Relaxed structures from a DFT study of interstitial H near the interface of amorphous Al2O3 on bixbyite In2O3(001)

They can include metastable forms and reference structures, such as a clean host or a free molecule. Learned potentials proposed many of the starting structures, and made any amorphous part.

A periodic cell (Al44HIn48O138, charge +1), relaxed in r2SCAN:
231
Lattice="10.1571 0 0 0 10.1571 0 0 0 26.5713" pbc="T T T"
O 6.407 4.073 0.172
O 1.969 4.503 0.23
O 3.961 9.397 0.295
In 2.608 7.732 0.956
In 7.85 2.716 1.132
In 0.111 4.912 1.113
In 0.23 9.88 1.079
In 2.703 2.781 1.228
In 7.729 7.771 1.242
In 5.295 0.585 1.254
In 5.314 5.448 1.313
O 9.304 1.266 2.092
O 1.179 6.434 2.14
O 6.331 9.091 2.109
O 4.167 4.03 2.246
O 3.983 6.801 2.345
O 1.739 9.172 2.396
O 3.659 1.324 2.529
O 8.724 4.147 2.483
O 6.797 6.354 2.497
O 9.12 8.708 2.512
O 6.493 1.75 2.63
O 1.347 3.64 2.656
In 7.821 0.153 3.349
In 2.642 5.235 3.348
In 9.97 2.681 3.704
In 0.5 7.768 3.683
In 5.513 7.784 3.678
In 4.905 2.678 3.782
In 2.664 0.159 4.002
In 7.785 5.229 4.077
O 1.35 1.711 4.827
O 6.437 3.685 4.825
O 9.098 6.817 4.792
O 3.996 8.73 4.758
O 6.782 9.2 4.845
O 8.741 1.285 4.877
O 3.648 4.138 4.915
O 1.724 6.363 4.886
O 6.31 6.445 5.214
O 1.254 9.121 5.21
O 4.091 1.336 5.274
O 9.204 4.04 5.261
In 0.154 0.502 6.239
In 2.68 2.706 6.247
In 0.148 5.59 6.242
In 2.671 7.785 6.237
In 7.751 7.786 6.216
In 5.222 9.974 6.225
In 7.771 2.707 6.25
In 5.216 4.907 6.253
O 6.332 1.37 7.181
O 1.262 4.051 7.206
O 4.097 6.447 7.196
O 9.18 9.123 7.17
O 8.722 6.365 7.548
O 3.638 9.215 7.545
O 1.714 1.282 7.583
O 9.113 1.732 7.644
O 6.794 4.137 7.556
O 1.331 6.822 7.648
O 6.406 8.754 7.618
O 4.022 3.669 7.674
In 7.749 0.171 8.412
In 2.678 5.246 8.446
In 0.495 2.706 8.777
In 5.565 2.709 8.79
In 4.862 7.8 8.764
In 9.944 7.79 8.772
In 2.673 0.169 9.118
In 7.765 5.253 9.102
O 6.415 6.832 9.835
O 6.785 1.285 9.943
O 4.008 1.736 9.928
O 9.108 3.668 9.866
O 1.325 8.763 9.886
O 8.718 9.217 9.935
O 1.709 4.128 9.984
O 3.631 6.388 9.962
O 6.364 4.069 10.304
O 9.189 6.439 10.328
O 4.086 9.155 10.318
O 1.245 1.366 10.358
In 5.187 0.536 11.335
In 7.78 2.715 11.286
In 0.133 4.881 11.306
In 5.246 5.611 11.286
In 2.676 7.824 11.304
In 7.721 7.798 11.286
In 0.114 10.001 11.315
In 2.675 2.681 11.354
O 4.136 4.035 12.164
O 6.277 9.137 12.236
O 1.229 6.433 12.329
O 9.171 1.374 12.379
O 6.416 1.819 12.637
O 8.748 4.122 12.64
O 6.798 6.369 12.605
O 9.088 8.771 12.646
O 4.024 6.878 12.681
O 1.676 9.191 12.662
O 3.622 1.303 12.843
O 1.351 3.651 12.751
In 7.665 0.136 13.439
In 2.728 5.272 13.371
In 0.393 7.735 13.796
In 4.92 2.739 13.862
In 9.986 2.731 13.922
In 5.51 7.75 13.931
In 7.868 5.315 14.151
In 2.566 0.06 14.282
O 3.819 4.257 14.806
O 8.914 6.986 14.878
O 6.97 8.966 14.894
O 4.154 9.034 15.009
O 1.066 1.41 15.073
O 6.715 3.575 15.085
O 8.682 1.129 15.206
O 5.808 1.241 15.206
O 2.115 6.285 15.228
O 9.336 4.168 15.342
O 6.106 6.157 15.256
O 1.105 8.898 15.441
Al 7.255 2.008 15.789
Al 7.992 8.075 15.953
Al 4.785 0.133 16.089
Al 10.134 0.172 16.086
Al 6.022 4.746 16.25
O 3.352 1.165 16.261
Al 3.051 4.935 16.27
O 1.601 3.872 16.422
Al 1.676 7.328 16.636
Al 1.92 2.087 16.712
Al 0.059 4.785 16.718
O 9.134 9.061 16.926
O 4.629 4.093 17.113
O 0.124 6.517 17.204
O 7.449 4.878 17.398
O 7.056 7.605 17.366
O 0.637 1.074 17.518
O 7.309 2.066 17.561
O 2.867 6.14 17.613
O 5.578 9.903 17.593
O 1.472 8.521 18.005
O 9.764 3.948 18.318
Al 9.876 8.115 18.348
Al 8.001 3.485 18.412
Al 7.582 6.32 18.404
O 2.463 2.764 18.464
Al 4.178 3.196 18.545
Al 5.864 8.306 18.579
Al 6.531 0.817 18.71
O 4.158 7.992 18.982
Al 0.768 0.681 19.246
Al 1.097 3.57 19.336
Al 2.611 8.716 19.322
O 5.04 1.828 19.394
Al 3.377 6.22 19.361
O 6.223 6.603 19.433
O 8.899 6.938 19.449
O 4.304 4.56 19.647
O 6.827 9.416 19.605
O 9.752 9.513 19.607
O 6.945 3.917 19.741
O 2.476 0.262 19.757
O 7.747 1.454 20.052
O 0.304 2.162 20.129
O 1.899 4.859 20.242
O 2.11 7.321 20.263
Al 5.933 5.308 20.602
Al 8.251 9.809 20.652
Al 3.933 1.012 20.762
Al 6.467 2.56 20.905
O 4.266 6.249 21.208
Al 8.547 6.762 21.241
Al 3.655 4.253 21.399
Al 9.211 2.239 21.477
O 3.097 2.476 21.503
Al 1.651 6.175 21.583
O 5.529 1.221 21.738
O 5.424 3.957 21.816
O 7.277 5.681 21.788
O 7.892 8.353 21.799
O 3.75 9.494 21.776
O 9.162 0.523 22.008
O 10.05 6.104 21.959
O 7.731 2.924 22.109
Al 3.969 7.719 22.156
O 0.142 3.351 22.403
O 2.446 4.683 22.686
Al 1.804 2.829 22.774
O 2.376 7.359 22.824
O 1.497 0.961 22.95
Al 6.925 4.215 23.081
Al 2.938 10.143 23.2
Al 10.032 4.902 23.317
Al 6.931 8.276 23.327
Al 10.151 0.095 23.387
Al 5.735 1.191 23.476
O 5.209 7.667 23.46
O 0.104 8.593 23.953
O 6.881 9.999 23.995
O 4.116 0.91 24.127
O 8.509 4.596 24.085
O 6.172 2.734 24.18
O 6.214 5.386 24.332
O 7.955 7.384 24.447
O 0.807 5.89 24.538
Al 1.735 7.695 24.496
O 1.581 3.174 24.554
O 2.51 9.328 24.656
O 9.478 1.054 24.784
Al 4.765 6.306 24.799
Al 2.288 4.877 25.099
Al 7.725 5.742 25.142
O 4.078 4.566 25.171
Al 7.911 0.363 25.381
O 3.074 6.772 25.398
Al 9.453 7.829 25.394
Al 0.449 2.257 25.564
Al 5.252 3.29 25.569
Al 3.255 0.445 25.74
O 5.616 7.024 26.343
O 0.853 8.094 26.338
O 8.595 9.161 26.33
O 4.22 2.006 26.429
O 1.604 1.173 26.511
O 6.939 1.207 26.518
O 8.752 6.336 26.545
H 5.15 7.871 26.548
O 9.565 3.235 26.552

A periodic cell (Al44HIn48O138, charge -1), relaxed in r2SCAN:
231
Lattice="10.1571 0 0 0 10.1571 0 0 0 26.5713" pbc="T T T"
O 9.655 3.243 0.006
H 9.561 0.89 0.109
O 6.579 4.067 0.082
O 2.01 4.578 0.288
O 3.928 9.477 0.341
In 2.674 7.797 0.916
In 7.954 2.677 1.139
In 0.105 4.984 1.066
In 7.59 7.765 1.105
In 0.175 9.875 1.099
In 5.339 0.594 1.236
In 2.741 2.802 1.186
In 5.364 5.436 1.227
O 1.199 6.466 2.143
O 4.229 4.05 2.218
O 6.324 9.117 2.154
O 4.004 6.809 2.309
O 9.292 1.329 2.352
O 1.705 9.201 2.39
O 3.671 1.354 2.54
O 8.762 4.193 2.489
O 6.784 6.361 2.512
O 9.06 8.686 2.456
O 6.503 1.769 2.635
O 1.405 3.64 2.684
In 2.661 5.263 3.284
In 7.822 0.161 3.381
In 0.469 7.785 3.633
In 5.508 7.781 3.644
In 9.993 2.739 3.742
In 4.917 2.693 3.753
In 2.652 0.184 3.971
In 7.783 5.247 4.047
O 3.994 8.743 4.748
O 6.441 3.695 4.84
O 9.101 6.834 4.806
O 1.348 1.722 4.865
O 3.655 4.158 4.903
O 1.728 6.369 4.875
O 6.775 9.201 4.873
O 8.711 1.268 4.996
O 6.31 6.457 5.231
O 1.243 9.129 5.202
O 4.096 1.351 5.282
O 9.192 4.062 5.291
In 0.147 0.506 6.243
In 2.688 2.721 6.224
In 5.215 4.913 6.229
In 0.16 5.612 6.217
In 2.667 7.792 6.197
In 7.747 7.79 6.21
In 5.218 9.978 6.206
In 7.767 2.709 6.26
O 6.316 1.369 7.209
O 1.261 4.063 7.211
O 4.092 6.451 7.195
O 9.181 9.121 7.195
O 3.634 9.211 7.545
O 1.718 1.294 7.597
O 6.784 4.139 7.572
O 8.725 6.369 7.56
O 1.336 6.835 7.65
O 6.405 8.758 7.634
O 9.106 1.737 7.701
O 4.018 3.677 7.68
In 7.746 0.171 8.41
In 2.675 5.253 8.428
In 4.857 7.798 8.746
In 0.501 2.712 8.771
In 5.559 2.71 8.782
In 9.942 7.79 8.763
In 2.672 0.168 9.107
In 7.767 5.253 9.095
O 6.408 6.828 9.839
O 4.009 1.734 9.933
O 9.113 3.676 9.878
O 1.322 8.76 9.892
O 8.712 9.216 9.949
O 6.782 1.28 9.957
O 1.715 4.134 9.99
O 3.628 6.385 9.963
O 6.366 4.065 10.312
O 9.19 6.441 10.34
O 4.083 9.152 10.319
O 1.247 1.364 10.369
In 5.19 0.53 11.328
In 2.675 2.679 11.348
In 7.781 2.708 11.278
In 0.134 4.879 11.304
In 5.242 5.606 11.276
In 2.677 7.819 11.298
In 7.72 7.793 11.282
In 0.113 9.995 11.308
O 4.137 4.03 12.166
O 6.274 9.128 12.238
O 1.232 6.425 12.338
O 9.17 1.365 12.378
O 6.42 1.812 12.64
O 8.748 4.112 12.64
O 6.796 6.361 12.607
O 4.023 6.869 12.682
O 9.09 8.764 12.651
O 1.677 9.183 12.661
O 3.621 1.294 12.842
O 1.351 3.644 12.753
In 7.664 0.122 13.436
In 2.731 5.262 13.377
In 0.396 7.73 13.799
In 4.919 2.725 13.859
In 9.988 2.717 13.917
In 5.514 7.73 13.932
In 7.862 5.296 14.149
In 2.566 0.05 14.28
O 3.807 4.224 14.805
O 8.915 6.966 14.867
O 6.979 8.94 14.889
O 4.156 9.016 14.994
O 1.062 1.396 15.07
O 6.712 3.554 15.082
O 8.681 1.109 15.197
O 5.804 1.212 15.19
O 2.142 6.274 15.234
O 9.334 4.149 15.331
O 6.094 6.122 15.253
O 1.112 8.889 15.438
Al 7.249 1.982 15.776
Al 8.005 8.055 15.952
Al 4.783 0.108 16.082
Al 10.142 0.155 16.087
O 3.348 1.143 16.246
Al 6.04 4.721 16.268
Al 3.058 4.904 16.278
O 1.597 3.85 16.4
Al 1.922 2.072 16.718
Al 0.052 4.753 16.717
Al 1.689 7.284 16.66
O 9.146 9.04 16.915
O 4.636 4.066 17.113
O 0.123 6.487 17.187
O 7.481 4.847 17.387
O 7.079 7.566 17.356
O 0.644 1.053 17.518
O 7.295 2.035 17.535
O 2.858 6.096 17.625
O 5.581 9.856 17.569
O 1.483 8.479 18.013
O 9.77 3.91 18.304
O 2.461 2.758 18.447
Al 8.008 3.43 18.41
Al 7.612 6.287 18.407
Al 9.883 8.101 18.353
Al 4.182 3.172 18.558
Al 5.861 8.252 18.573
Al 6.513 0.777 18.701
O 4.149 7.959 18.966
Al 0.772 0.672 19.259
Al 1.107 3.569 19.343
O 5.015 1.775 19.362
Al 3.34 6.176 19.398
O 6.222 6.56 19.39
O 8.924 6.919 19.449
Al 2.616 8.689 19.351
O 6.824 9.369 19.584
O 9.753 9.502 19.575
O 6.932 3.88 19.701
O 4.295 4.535 19.654
O 2.473 0.243 19.754
O 7.721 1.416 19.989
O 0.318 2.164 20.133
O 1.886 4.88 20.214
O 2.111 7.307 20.297
Al 5.963 5.289 20.594
Al 8.25 9.797 20.631
Al 3.958 0.988 20.778
Al 6.516 2.533 20.899
O 4.311 6.241 21.208
Al 8.595 6.753 21.27
Al 3.731 4.215 21.427
Al 9.308 2.242 21.547
O 3.13 2.463 21.498
Al 1.682 6.147 21.645
O 5.573 1.194 21.723
O 7.337 5.637 21.719
O 5.48 3.912 21.777
O 7.922 8.347 21.782
O 3.772 9.475 21.765
O 9.223 0.5 21.93
O 10.078 6.085 22.006
O 7.796 2.911 22.067
Al 4.025 7.698 22.198
O 0.192 3.385 22.432
O 2.522 4.666 22.666
Al 1.849 2.845 22.817
O 1.541 0.956 22.908
O 2.428 7.343 22.854
Al 6.983 4.19 23.075
Al 2.976 10.139 23.203
Al 0.037 0.058 23.332
Al 9.994 4.906 23.413
Al 7.003 8.261 23.36
Al 5.801 1.147 23.476
O 5.267 7.705 23.479
O 0.137 8.569 23.925
O 6.964 9.993 23.982
O 4.163 0.914 24.104
O 6.223 2.702 24.14
O 8.468 4.582 24.16
O 6.146 5.326 24.167
O 8.014 7.226 24.338
Al 1.776 7.713 24.538
O 9.493 1.118 24.578
O 1.6 3.196 24.578
O 0.866 5.88 24.552
O 2.547 9.345 24.659
Al 4.864 6.335 24.869
Al 2.341 4.878 25.16
O 4.129 4.561 25.294
Al 7.521 5.697 25.278
Al 8.04 0.344 25.396
O 3.165 6.798 25.418
Al 9.461 7.699 25.351
Al 5.352 3.289 25.55
Al 0.469 2.18 25.586
Al 3.312 0.494 25.738
O 8.484 8.977 26.186
O 6.034 6.727 26.262
O 0.889 8.044 26.291
O 1.802 1.279 26.446
O 4.359 2.027 26.434
O 7.029 1.166 26.535
O 8.804 6.29 26.538

A periodic cell (Al44HIn48O138, net moment 1 μB), relaxed in r2SCAN:
231
Lattice="10.1571 0 0 0 10.1571 0 0 0 26.5713" pbc="T T T"
O 6.476 4.082 0.037
O 9.636 3.076 0.091
O 1.939 4.49 0.211
O 3.908 9.456 0.306
In 2.718 7.734 0.918
In 0.302 9.72 0.983
In 7.737 2.785 1.099
In 0.101 4.954 1.086
In 7.621 7.764 1.128
In 5.299 0.551 1.233
In 2.741 2.795 1.207
In 5.348 5.465 1.246
H 9.9 2.014 1.306
O 9.664 1.321 1.986
O 1.2 6.439 2.123
O 6.309 9.083 2.135
O 4.235 4.026 2.197
O 4.014 6.782 2.33
O 9.089 8.764 2.447
O 1.773 9.129 2.378
O 3.689 1.336 2.518
O 8.736 4.096 2.465
O 6.82 6.339 2.497
O 6.559 1.725 2.604
O 1.386 3.65 2.648
In 2.672 5.25 3.326
In 7.78 0.084 3.372
In 0.491 7.769 3.647
In 5.514 7.742 3.684
In 4.924 2.675 3.764
In 10.036 2.74 3.764
In 2.681 0.147 3.974
In 7.794 5.228 4.058
O 8.776 1.275 4.786
O 1.381 1.704 4.835
O 6.457 3.667 4.808
O 9.105 6.821 4.775
O 4.001 8.718 4.753
O 3.669 4.131 4.892
O 1.73 6.357 4.873
O 6.776 9.172 4.875
O 6.325 6.424 5.225
O 1.259 9.113 5.184
O 4.113 1.327 5.26
O 9.207 4.048 5.267
In 0.172 0.48 6.221
In 2.708 2.694 6.242
In 7.773 2.687 6.227
In 5.226 4.894 6.247
In 0.169 5.597 6.233
In 2.677 7.774 6.22
In 7.757 7.764 6.227
In 5.218 9.959 6.229
O 6.344 1.355 7.175
O 1.276 4.042 7.195
O 4.105 6.435 7.194
O 9.192 9.111 7.169
O 8.739 6.351 7.549
O 3.641 9.2 7.547
O 1.725 1.269 7.58
O 9.124 1.719 7.604
O 6.805 4.118 7.55
O 1.346 6.818 7.65
O 6.414 8.742 7.631
O 4.035 3.657 7.673
In 7.761 0.157 8.403
In 2.688 5.237 8.439
In 0.504 2.694 8.757
In 5.578 2.694 8.783
In 4.868 7.784 8.76
In 9.956 7.779 8.77
In 2.68 0.156 9.114
In 7.776 5.235 9.092
O 6.424 6.813 9.835
O 6.799 1.27 9.941
O 4.02 1.723 9.929
O 9.119 3.648 9.859
O 1.334 8.749 9.895
O 8.728 9.206 9.937
O 1.718 4.116 9.981
O 3.64 6.372 9.967
O 6.376 4.053 10.305
O 9.198 6.425 10.329
O 4.093 9.141 10.321
O 1.251 1.356 10.355
In 5.199 0.521 11.327
In 2.683 2.669 11.345
In 7.792 2.699 11.279
In 0.144 4.867 11.297
In 5.256 5.595 11.28
In 2.686 7.81 11.303
In 7.73 7.783 11.278
In 0.124 9.989 11.309
O 4.146 4.021 12.166
O 6.285 9.121 12.235
O 1.237 6.418 12.336
O 9.183 1.36 12.381
O 6.428 1.803 12.637
O 8.759 4.108 12.636
O 6.807 6.356 12.606
O 9.096 8.757 12.646
O 4.032 6.864 12.685
O 1.683 9.178 12.667
O 3.628 1.29 12.846
O 1.363 3.637 12.753
In 7.676 0.119 13.431
In 2.738 5.258 13.371
In 0.402 7.725 13.796
In 4.927 2.728 13.853
In 9.996 2.718 13.916
In 5.519 7.738 13.927
In 7.878 5.302 14.145
In 2.572 0.049 14.279
O 3.829 4.245 14.809
O 8.922 6.973 14.879
O 6.978 8.956 14.892
O 4.16 9.021 15.009
O 1.072 1.399 15.079
O 6.725 3.561 15.081
O 8.688 1.113 15.204
O 5.806 1.23 15.206
O 2.13 6.274 15.235
O 9.346 4.155 15.337
O 6.112 6.143 15.254
O 1.112 8.886 15.448
Al 7.259 1.99 15.78
Al 8.002 8.065 15.949
Al 4.786 0.12 16.088
Al 10.141 0.162 16.087
Al 6.031 4.73 16.245
O 3.354 1.151 16.271
Al 3.061 4.925 16.272
O 1.611 3.86 16.419
Al 1.685 7.312 16.645
Al 1.923 2.076 16.715
Al 0.067 4.771 16.714
O 9.142 9.05 16.926
O 4.639 4.08 17.113
O 0.131 6.502 17.201
O 7.466 4.864 17.385
O 7.067 7.591 17.359
O 0.636 1.066 17.524
O 7.315 2.046 17.55
O 2.873 6.123 17.622
O 5.583 9.881 17.585
O 1.478 8.501 18.016
O 9.772 3.929 18.311
Al 9.881 8.109 18.349
Al 8.009 3.463 18.398
Al 7.595 6.304 18.394
O 2.463 2.755 18.464
Al 4.18 3.182 18.544
Al 5.865 8.284 18.572
Al 6.532 0.796 18.702
O 4.157 7.983 18.985
Al 0.77 0.679 19.254
Al 1.103 3.565 19.339
Al 2.61 8.7 19.344
O 5.035 1.805 19.376
Al 3.384 6.211 19.374
O 6.22 6.577 19.404
O 8.908 6.931 19.441
O 4.296 4.549 19.643
O 6.831 9.392 19.595
O 9.757 9.508 19.605
O 6.944 3.89 19.713
O 2.473 0.252 19.754
O 7.743 1.43 20.034
O 0.315 2.163 20.15
O 1.888 4.846 20.255
O 2.118 7.3 20.283
Al 5.95 5.288 20.585
Al 8.25 9.804 20.646
Al 3.943 0.999 20.752
Al 6.487 2.543 20.895
O 4.297 6.239 21.208
Al 8.567 6.759 21.237
Al 3.689 4.233 21.404
Al 9.247 2.238 21.513
O 3.108 2.462 21.496
Al 1.66 6.146 21.616
O 5.547 1.194 21.718
O 7.317 5.648 21.735
O 5.448 3.92 21.776
O 7.904 8.346 21.79
O 3.747 9.477 21.757
O 9.173 0.513 22
O 10.052 6.098 21.984
O 7.754 2.918 22.094
Al 3.994 7.703 22.171
O 0.136 3.371 22.457
O 2.491 4.662 22.69
Al 1.815 2.842 22.771
O 2.405 7.33 22.84
O 1.497 0.958 22.925
Al 6.944 4.209 23.065
Al 2.943 10.145 23.177
Al 6.955 8.263 23.332
Al 0.012 0.055 23.37
Al 9.943 4.927 23.372
Al 5.752 1.159 23.459
O 5.227 7.717 23.469
O 0.119 8.553 23.929
O 6.913 9.993 23.984
O 4.124 0.909 24.099
O 6.183 2.7 24.152
O 8.438 4.621 24.181
O 6.121 5.358 24.151
O 7.957 7.322 24.414
O 0.827 5.873 24.537
Al 1.767 7.697 24.508
O 1.626 3.149 24.554
O 2.51 9.338 24.631
O 9.506 1.034 24.754
Al 4.831 6.35 24.851
Al 2.308 4.859 25.091
O 4.082 4.573 25.238
Al 7.475 5.752 25.264
Al 9.464 7.705 25.348
Al 7.953 0.329 25.368
O 3.139 6.801 25.419
Al 0.494 2.211 25.527
Al 5.25 3.287 25.51
Al 3.263 0.459 25.717
O 6.013 6.738 26.257
O 0.898 8.019 26.288
O 8.643 9.105 26.271
O 4.263 2.008 26.406
O 1.639 1.149 26.47
O 7.011 1.153 26.546
O 8.793 6.301 26.538

A periodic cell (Al44HIn48O138, charge -1), relaxed in r2SCAN:
231
Lattice="10.1571 0 0 0 10.1571 0 0 0 26.5713" pbc="T T T"
O 6.512 4.079 0.06
O 1.962 4.524 0.213
O 4.036 9.476 0.157
In 2.52 7.533 0.983
In 7.898 2.711 1.107
In 0.076 4.919 1.076
In 0.224 9.827 1.084
In 2.721 2.804 1.238
In 7.631 7.755 1.161
In 5.367 0.657 1.256
In 5.368 5.441 1.277
O 9.327 1.246 2.067
O 6.297 9.113 2.088
O 4.227 4.005 2.215
O 1.131 6.383 2.173
O 3.986 6.761 2.316
O 1.781 9.11 2.327
O 3.69 1.287 2.467
O 8.741 4.135 2.46
O 6.806 6.349 2.517
O 9.095 8.663 2.462
O 6.551 1.783 2.62
O 1.374 3.629 2.649
In 7.843 0.123 3.343
In 2.663 5.212 3.372
In 9.991 2.666 3.694
In 0.468 7.75 3.689
In 5.516 7.765 3.677
In 4.937 2.671 3.781
In 2.682 0.13 3.967
In 7.796 5.218 4.071
O 1.375 1.688 4.806
O 6.457 3.675 4.837
O 9.099 6.8 4.811
O 3.997 8.713 4.755
O 6.791 9.186 4.838
O 8.759 1.264 4.87
O 3.671 4.116 4.912
O 1.727 6.347 4.891
O 4.108 1.32 5.242
O 9.223 4.02 5.248
O 6.317 6.434 5.229
O 1.255 9.105 5.18
In 0.166 0.482 6.227
In 2.695 2.682 6.237
In 7.787 2.69 6.245
In 0.158 5.569 6.245
In 2.676 7.771 6.231
In 7.755 7.77 6.223
In 5.232 9.962 6.215
In 5.232 4.899 6.259
O 6.338 1.357 7.189
O 1.275 4.031 7.214
O 4.105 6.434 7.209
O 9.195 9.107 7.183
O 3.648 9.204 7.549
O 1.722 1.264 7.582
O 9.122 1.716 7.648
O 6.807 4.117 7.571
O 8.736 6.348 7.564
O 6.417 8.745 7.629
O 4.029 3.651 7.679
O 1.346 6.808 7.662
In 7.76 0.158 8.409
In 2.69 5.231 8.446
In 0.503 2.692 8.77
In 5.575 2.694 8.786
In 4.871 7.787 8.759
In 9.956 7.776 8.77
In 2.683 0.156 9.113
In 7.776 5.238 9.102
O 6.422 6.818 9.849
O 4.02 1.726 9.947
O 9.122 3.655 9.882
O 1.332 8.751 9.906
O 6.798 1.268 9.96
O 1.721 4.12 10.002
O 3.641 6.37 9.982
O 8.724 9.208 9.952
O 6.374 4.054 10.323
O 9.197 6.431 10.35
O 4.094 9.141 10.331
O 1.255 1.357 10.368
In 5.202 0.522 11.329
In 7.792 2.701 11.285
In 0.146 4.873 11.305
In 5.254 5.599 11.283
In 2.685 7.81 11.305
In 7.729 7.787 11.281
In 0.12 9.991 11.307
In 2.682 2.672 11.353
O 4.147 4.025 12.186
O 6.281 9.123 12.253
O 9.188 1.363 12.397
O 1.235 6.42 12.358
O 6.803 6.364 12.623
O 6.433 1.804 12.657
O 8.762 4.111 12.656
O 4.029 6.872 12.703
O 9.091 8.763 12.662
O 1.678 9.179 12.681
O 1.37 3.64 12.777
O 3.628 1.296 12.867
In 7.679 0.123 13.433
In 2.741 5.264 13.38
In 0.397 7.734 13.8
In 4.928 2.738 13.852
In 9.997 2.724 13.921
In 5.518 7.749 13.93
In 7.88 5.312 14.15
In 2.569 0.054 14.281
O 3.842 4.264 14.827
O 8.924 6.98 14.9
O 6.974 8.971 14.907
O 4.153 9.03 15.029
O 1.074 1.403 15.1
O 6.727 3.572 15.089
O 8.689 1.117 15.221
O 5.796 1.247 15.227
O 6.116 6.162 15.274
O 2.13 6.278 15.258
O 9.346 4.157 15.356
O 1.11 8.889 15.468
Al 7.258 1.999 15.782
Al 7.997 8.074 15.956
Al 4.779 0.132 16.1
Al 10.138 0.171 16.099
Al 6.024 4.739 16.245
O 3.353 1.161 16.31
Al 3.061 4.939 16.284
O 1.614 3.869 16.438
Al 1.917 2.082 16.727
Al 0.07 4.782 16.723
Al 1.68 7.327 16.653
O 9.138 9.059 16.941
O 4.64 4.093 17.128
O 0.13 6.51 17.22
O 7.464 4.873 17.39
O 7.069 7.606 17.373
O 0.628 1.076 17.541
O 7.315 2.053 17.555
O 2.87 6.132 17.642
O 5.581 9.884 17.595
O 1.473 8.505 18.038
O 9.771 3.94 18.326
Al 8.008 3.473 18.397
Al 7.59 6.312 18.399
Al 9.875 8.117 18.358
O 2.455 2.763 18.483
Al 4.174 3.187 18.547
Al 5.86 8.292 18.578
Al 6.532 0.803 18.704
O 4.153 7.994 19
Al 0.766 0.689 19.268
O 5.03 1.81 19.372
Al 1.099 3.576 19.353
Al 3.387 6.221 19.387
O 6.207 6.58 19.401
Al 2.605 8.705 19.364
O 8.9 6.939 19.452
O 6.824 9.398 19.604
O 9.754 9.516 19.621
O 6.942 3.897 19.713
O 4.29 4.553 19.65
O 2.469 0.26 19.765
O 7.738 1.434 20.034
O 0.312 2.175 20.171
O 1.886 4.85 20.282
O 2.12 7.305 20.31
Al 5.947 5.291 20.583
Al 3.95 1.003 20.747
Al 8.242 9.816 20.654
Al 6.495 2.553 20.895
O 4.297 6.242 21.218
Al 8.567 6.769 21.247
Al 3.689 4.229 21.408
Al 9.256 2.248 21.541
O 3.114 2.459 21.491
Al 1.667 6.15 21.646
O 5.554 1.202 21.711
O 7.31 5.661 21.728
O 3.757 9.472 21.745
O 5.451 3.925 21.773
O 7.901 8.355 21.794
O 9.157 0.522 22.014
O 10.053 6.102 21.991
O 7.76 2.937 22.092
Al 4.001 7.703 22.181
O 0.148 3.367 22.496
O 2.507 4.644 22.707
Al 1.827 2.818 22.773
O 1.49 0.935 22.876
O 2.416 7.343 22.872
Al 6.941 4.23 23.066
Al 2.934 10.129 23.156
Al 6.948 8.281 23.334
Al 0.011 0.051 23.374
Al 9.942 4.936 23.383
Al 5.75 1.187 23.452
O 5.222 7.741 23.482
O 0.115 8.548 23.928
O 6.901 10.013 23.977
O 4.106 0.936 24.054
O 6.169 2.73 24.136
O 8.425 4.659 24.156
O 6.118 5.377 24.154
O 7.942 7.351 24.419
O 0.885 5.819 24.52
O 1.694 3.058 24.567
Al 1.768 7.715 24.552
O 2.494 9.389 24.646
O 9.516 1.033 24.755
Al 4.821 6.335 24.876
Al 2.302 4.768 25.069
O 4.084 4.593 25.23
Al 7.474 5.766 25.276
Al 7.947 0.35 25.363
Al 9.43 7.758 25.375
Al 5.287 3.316 25.533
O 3.186 6.908 25.472
Al 0.485 2.212 25.562
Al 3.227 0.591 25.661
H 4.497 8.815 26.189
O 5.985 6.759 26.266
O 0.87 8.02 26.272
O 8.62 9.142 26.286
O 4.245 2.03 26.382
O 1.646 1.162 26.506
O 6.968 1.209 26.479
O 9.607 3.209 26.512
O 8.785 6.328 26.522
